methylated amorphous SiO$_{2}$ with 2.8 Si-CH$_{3}$/nm² and 1.4 OH/nm² (model of SiOCH), reaction O-H* + Ru(C6H6)(chd) → O-Ru(chd)(C6H6·H)* (Ru(C6H6)(chd) = (benzene)(1,3-cyclohexadiene)ruthenium), 1.45 nm² surface unit cell, gas-phase pressure of 10 Pa by transition-state theory on optB88-vdW//r2SCAN+rVV10 (remark: r2SCAN+rVV10 missed its lab check on sticking probabilities; a higher saddle may lie on the way; a lower path may exist; one patch of a glass that a learned potential made; the product can fall back, so it assumes a further step that takes 1 s; the slab may have a lower form; with estimated vibrations) -> log10 of the net rate per site in s⁻¹, ignoring competing reactions (150 °C) -13.7, log10 of the net rate per site in s⁻¹, ignoring competing reactions (250 °C) -14.1, log10 of the net rate per site in s⁻¹, ignoring competing reactions (350 °C) -14.3, log10 of the net rate per site in s⁻¹, ignoring competing reactions (450 °C) -14.5
a-Si$_{3}$N$_{4}$ with 4.3 NH$_{2}$/nm² and 4.3 NH/nm², reaction [C2H3O2]* + Hf(MeCp)2Me(OMe) → Me* + [C2H3O2]Hf(MeCp)2(OMe) (Hf(MeCp)2Me(OMe) = methoxo(methyl)bis(methylcyclopentadienyl)hafnium) at a full inhibitor layer of acetic acid (bound by AcOH + NH2* → C2H3O2* + NH3; 4.3 per nm²), less one molecule per cell,, 1.16 nm² surface unit cell, gas-phase pressure of 10 Pa by transition-state theory on optB88-vdW//r2SCAN+rVV10 (remark: not checked against measurements; an unconfirmed saddle; its edge-sharing tetrahedra may be unusually reactive; one patch of a glass that a learned potential made; the slab has a lower form; with estimated vibrations) -> log10 of the net rate per site in s⁻¹, ignoring competing reactions (150 °C) -17.8, log10 of the net rate per site in s⁻¹, ignoring competing reactions (250 °C) -15.2, log10 of the net rate per site in s⁻¹, ignoring competing reactions (350 °C) -13.5
bare Cu(111), reaction Ru(EtCp)2 → Ru(EtCp)* + EtCp* (Ru(EtCp)2 = bis(ethylcyclopentadienyl)ruthenium) at a full inhibitor layer of aniline (bound by aniline → C6H6N* + ½ H2; 5.4 per nm²), 1.48 nm² cell, gas at 10 Pa by transition-state theory on optB88-vdW//r2SCAN+rVV10 (remark: not checked against measurements; a surface atom is drawn up, over an unknown barrier; from a constrained structure, not a true saddle; the final products' energy is unknown; with estimated vibrations) -> log10 of the net rate per site in s⁻¹, ignoring competing reactions (150 °C) -32.7, log10 of the net rate per site in s⁻¹, ignoring competing reactions (250 °C) -26.5, log10 of the net rate per site in s⁻¹, ignoring competing reactions (350 °C) -22.3
Ru(0001) (clean surface), reaction AlMe3 → AlMe2* + Me* (AlMe3 = trimethylaluminium) at a full inhibitor layer of acetic acid (bound by AcOH → C2H3O2* + ½ H2; 7.6 per nm²), 1.57 nm² surface unit cell, gas-phase pressure of 10 Pa by transition-state theory on rev-vdW-DF2//r2SCAN+rVV10 (remark: not checked against measurements; from a constrained structure, not a true saddle; the final products' energy is unknown; the inhibitors move aside, over an unknown barrier; with estimated vibrations) -> log10 of the net rate per site in s⁻¹, ignoring competing reactions (150 °C) -34.7, log10 of the net rate per site in s⁻¹, ignoring competing reactions (250 °C) -28.3, log10 of the net rate per site in s⁻¹, ignoring competing reactions (350 °C) -23.9
bare noncrystalline Al$_{2}$O$_{3}$, reaction O-[C4H12NSi]* + HfCl4 → O-HfCl3* + [C4H12NSi]Cl* at a full inhibitor layer of (dimethylamino)trimethylsilane (bound by SiMe3(NMe2) → SiC4H12N* + CH3*; 0.9 per nm²), 1.11 nm² surface unit cell, gas-phase pressure of 10 Pa by transition-state theory on ωB97M-V//r2SCAN+rVV10 (remark: not checked against measurements; from a constrained structure, not a true saddle; one patch of a glass that a learned potential made; the product can fall back, so it assumes a further step that takes 1 s; with estimated vibrations) -> log10 of the net rate per site in s⁻¹, ignoring competing reactions (150 °C) -16.9, log10 of the net rate per site in s⁻¹, ignoring competing reactions (250 °C) -11.2, log10 of the net rate per site in s⁻¹, ignoring competing reactions (350 °C) -8.6
W(110) (clean surface), reaction Mo(CO)6 → Mo(CO)5* + CO* at a full inhibitor layer of pyrrole (bound by pyrrole → C4H4N* + ½ H2; 4.7 per nm²), less one molecule per cell,, 1.48 nm² surface unit cell, gas-phase pressure of 10 Pa by transition-state theory on r2SCAN+rVV10 (remark: not checked against measurements; from a constrained structure, not a true saddle; the product can fall back, so it assumes a further step that takes 1 s; with estimated vibrations) -> log10 of the net rate per site in s⁻¹, ignoring competing reactions (150 °C) 4.1, log10 of the net rate per site in s⁻¹, ignoring competing reactions (250 °C) 2.3, log10 of the net rate per site in s⁻¹, ignoring competing reactions (350 °C) -0.5
clean (100)-oriented TiN surface, reaction [C2H6N]* + Ru(EtCp)2 → EtCp* + [C2H6N]Ru(EtCp) (Ru(EtCp)2 = bis(ethylcyclopentadienyl)ruthenium) at a full inhibitor layer of bis(dimethylamino)dimethylsilane (bound by SiMe2(NMe2)2 → SiC4H12N* + C2H6N*; 1.1 per nm²), less one molecule per cell,, 1.78 nm² surface unit cell, gas-phase pressure of 10 Pa by transition-state theory on optB88-vdW//r2SCAN+rVV10 (remark: not checked against measurements; from a constrained structure, not a true saddle; the separated products may be too high; with estimated vibrations) -> log10 of the net rate per site in s⁻¹, ignoring competing reactions (150 °C) -22.9, log10 of the net rate per site in s⁻¹, ignoring competing reactions (250 °C) -17.9, log10 of the net rate per site in s⁻¹, ignoring competing reactions (350 °C) -14.5
a-HfO$_{2}$ with an OH site density of 6.7 sites/nm², reaction [C2H5O]* + HfCl4 → Cl* + [C2H5O]HfCl3 at a full inhibitor layer of ethanol (bound by EtOH + OH* → C2H5O* + H2O; 5.9 per nm²), less one molecule per cell,, 1.19 nm² surface unit cell, gas-phase pressure of 10 Pa by transition-state theory on optB88-vdW//r2SCAN+rVV10 (remark: not checked against measurements; from a constrained structure, not a true saddle; in the adsorbed product the ligand only bridges to the surface; one patch of a glass that a learned potential made; the separated products may be too high; the top may be a constrained point on the way into the layer; with estimated vibrations) -> log10 of the net rate per site in s⁻¹, ignoring competing reactions (150 °C) 4.1, log10 of the net rate per site in s⁻¹, ignoring competing reactions (250 °C) 3.8, log10 of the net rate per site in s⁻¹, ignoring competing reactions (350 °C) 3.2
hydroxylated m-ZrO$_{2}$(-111) with 4.5 bridging OH/nm², reaction Ru(EtCp)(NC4H4) → Ru(NC4H4)* + EtCp* (Ru(EtCp)(NC4H4) = (ethylcyclopentadienyl)(pyrrolyl)ruthenium), 1.33 nm² surface unit cell, gas-phase pressure of 10 Pa by transition-state theory on HSE06-D3(BJ)//r2SCAN+rVV10 (remark: r2SCAN+rVV10 missed its lab check on sticking probabilities; the product can fall back, so it assumes a further step that takes 1 s; with estimated vibrations) -> log10 of the net rate per site in s⁻¹, ignoring competing reactions (150 °C) -30.8, log10 of the net rate per site in s⁻¹, ignoring competing reactions (250 °C) -24.8, log10 of the net rate per site in s⁻¹, ignoring competing reactions (350 °C) -21.2, log10 of the net rate per site in s⁻¹, ignoring competing reactions (450 °C) -20.1
Mo(110) (clean surface), reaction Ru(EtCp)(NC4H4) → C11H12NRu* + H* (by C-H scission; Ru(EtCp)(NC4H4) = (ethylcyclopentadienyl)(pyrrolyl)ruthenium), 1.12 nm² surface unit cell, gas-phase pressure of 10 Pa by transition-state theory on optB88-vdW//r2SCAN+rVV10 (remark: r2SCAN+rVV10 missed its lab check on sticking probabilities; the adsorbed molecule has a nearly broken bond; with estimated vibrations) -> log10 of the net rate per site in s⁻¹, ignoring competing reactions (150 °C) 4.2, log10 of the net rate per site in s⁻¹, ignoring competing reactions (250 °C) 4.2, log10 of the net rate per site in s⁻¹, ignoring competing reactions (350 °C) 4.1, log10 of the net rate per site in s⁻¹, ignoring competing reactions (450 °C) 4.1
Cu$_{2}$O(100) slab with 5.6 bridge-bonded OH per nm² (native Cu oxide model), reaction O-H* + Hf(OiPr)4 → O-Hf(OiPr)3* + iPrOH (Hf(OiPr)4 = tetraisopropoxohafnium), 1.43 nm² surface unit cell, gas-phase pressure of 10 Pa by transition-state theory on optB88-vdW//r2SCAN+rVV10 (remark: r2SCAN+rVV10 missed its lab check on sticking probabilities; crowded by its periodic images; includes a rearrangement of the surface) -> log10 of the net rate per site in s⁻¹, ignoring competing reactions (150 °C) 4.1, log10 of the net rate per site in s⁻¹, ignoring competing reactions (250 °C) 4.1, log10 of the net rate per site in s⁻¹, ignoring competing reactions (350 °C) 4.0, log10 of the net rate per site in s⁻¹, ignoring competing reactions (450 °C) 4.0
amorphous Ta2O5 with 4.7 OH per nm², reaction O-H* + Ru(EtCp)2 → O-Ru(EtCp)* + EtCpH (Ru(EtCp)2 = bis(ethylcyclopentadienyl)ruthenium) at a full inhibitor layer of (dimethylamino)trimethylsilane (bound by SiMe3(NMe2) + H* → SiC3H9* + C2H7N; 3.9 per nm²), less one molecule per cell,, 1.27 nm² cell, gas at 10 Pa by transition-state theory on HSE06-D3(BJ)//r2SCAN+rVV10 (remark: not checked against measurements; crowded by its periodic images; one patch of a glass that a learned potential made; the slab has a lower form; with estimated vibrations) -> log10 of the net rate per site in s⁻¹, ignoring competing reactions (150 °C) -27.5, log10 of the net rate per site in s⁻¹, ignoring competing reactions (250 °C) -22.7, log10 of the net rate per site in s⁻¹, ignoring competing reactions (350 °C) -19.4